First-principles data

| formula | symmetry | case | functional | remark | result |
|---|---|---|---|---|---|
| cubic Ni3Sb2S2 | I213 | - | r2SCAN meta-GGA | - | volume per atom 17.2 Å3/atom |
| tetragonal Co2Ni2Be | I4/mmm | - | r2SCAN meta-GGA | - | ρ_calc 8.18 g cm⁻³; decomposition energy (negative if stable) 37 meV/atom; crystal binding energy relative to isolated atoms 4.67 eV per atom; Fermi-level density of states 0.53 per eV per atom |
| orthorhombic NaAgS | Fddd | - | HSE06 hybrid DFT | - | computed band-gap energy 3.04 eV |
| hexagonal EuAgAs | P63/mmc | - | r2SCAN meta-GGA | - | bulk elastic modulus 59 GPa |
| rhombohedral K2RuSbO6 | R-3 | - | r2SCAN meta-GGA | - | largest local moment 1.38 μB; magnetisation μ0M 0.00 T; energy by which FM order is favored over the best competing order -260 meV per magnetic atom |
| orthorhombic TlCuMn2Se3 | Cmme | - | r2SCAN meta-GGA | - | computed lowest direct bandgap 1.42 eV |
| tetragonal RbYCo2O5 | P4/mmm | - | r²SCAN+U+rVV10 | - | largest local moment 2.78 μB; magnetisation μ0M 0.00 T; energy by which FM order is favored over the best competing order -160.7 meV per magnetic atom |
| Na4SrSI4 | Pmmn | - | r2SCAN meta-GGA | - | volume per atom 32.2 Å3/atom |
| CaMgFeF6 | P312 | - | r2SCAN meta-GGA | the magnetic order is undecided | largest local moment 3.43 μB; magnetisation μ0M 0.40 T; energy by which FM order is favored over the best competing order 0.0 meV per magnetic atom |
| orthorhombic TlAgSe | Pnma | - | HSEsol | - | computed band-gap energy 0.97 eV |
| tetragonal MgCd3Se4 | I-42m | - | r²SCAN+rVV10 | - | bulk elastic modulus 53 GPa |
| orthorhombic LaSbTe | Pnma | - | r2SCAN meta-GGA | - | reaction energy for loss of tellurium as a solid 1.39 eV per atom |
| hexagonal EuZr2NbN4 | P63/mmc | - | r2SCAN meta-GGA | - | volume per atom 12.5 Å3/atom |
| orthorhombic TlCaI3 | Pnma | - | r²SCAN+rVV10 | - | volume per atom 39.5 Å3/atom |
| hexagonal EuPtSi | P-6m2 | - | DFT (PBE) | - | formation enthalpy -0.98 eV per atom |
| Mn2FeF6 | P42/mnm | - | r²SCAN+U | - | maximal altermagnetic spin-splitting energy 0.26 eV; average altermagnetic spin splitting 0.056 eV; energy gain of the most stable altermagnetic configuration over the lowest non-altermagnetic one 6.3 meV per magnetic atom |
| trigonal Ta4GaC3 | P3m1 | (10-13) slab | r2SCAN meta-GGA | - | surface energy per unit area 1.97 J/m² |
| SnSe | P4/nmm | - | DFT (PBE) | - | magnetization M 0.00 μ_B/atom |
| GdTiGe | I4/mmm | - | r2SCAN meta-GGA | - | bulk elastic modulus 88 GPa |
| hexagonal CdZnAsBr7 | P63mc | - | r²SCAN+D4 | - | volume per atom 33.1 Å3/atom |
| orthorhombic RbIr4Sb2 | Cmmm | - | r²SCAN+rVV10 | - | ρ_calc 11.60 g cm⁻³; decomposition energy (negative if stable) 92 meV/atom; crystal binding energy relative to isolated atoms 5.42 eV per atom; Fermi-level density of states 0.77 per eV per atom |
| rhombohedral MgThF6 | R-3 | no spin | r²SCAN+rVV10 | - | formation enthalpy -4.15 eV per atom |
| Li2Cu2O3 | Immm | - | r2SCAN meta-GGA | - | largest local moment 0.57 μB; magnetisation μ0M 0.00 T |
| monoclinic Cs2Mo3O10 | C2/c | - | HSE06 hybrid DFT | - | computed lowest direct bandgap 5.15 eV; ρ_calc 3.92 g cm⁻³; decomposition energy (negative if stable) -23 meV/atom |